Calculated properties

When the gas-phase reaction Hf(MeCp)2(CH3)2 + HOSiH2OSiH2OH → Hf(OSiH2OSiH2OH)(MeCp)2(CH3) + CH4 (second reactant: a molecular model of a pair of neighbouring silanols; surface modeled: silica) is calculated with transition-state theory with Eckart tunneling on PW6B95-D3(BJ)//ωB97X-D3(BJ) (remark: not checked against measurements; a proton relay through the neighboring OH wasn't searched, and can be far lower; overstated, as the saddle lies below the reactants), the base-10 logarithm of the limiting high-pressure rate constant k_∞ in cm³ molecule⁻¹ s⁻¹ at 100 °C is -16.4, the base-10 logarithm of the limiting high-pressure rate constant k_∞ in cm³ molecule⁻¹ s⁻¹ at 200 °C is -16.7, the base-10 logarithm of the limiting high-pressure rate constant k_∞ in cm³ molecule⁻¹ s⁻¹ at 300 °C is -16.9 and the base-10 logarithm of the limiting high-pressure rate constant k_∞ in cm³ molecule⁻¹ s⁻¹ at 400 °C is -17.1.